Computed values

| Compound | Symmetry | System | Functional | Atomic volume [Å^3/atom] |
|---|---|---|---|---|
| In2GaAlO6 | R3 | -0.75% biaxial strain in the (11-20) plane | SevenNet-l3i5 (machine-learned potential) | 10.9 |
| Ca₃In₂N₄ | C2/c | - | PET-MAD-S 1.6+D3(BJ) (machine-learned potential) | 15.5 |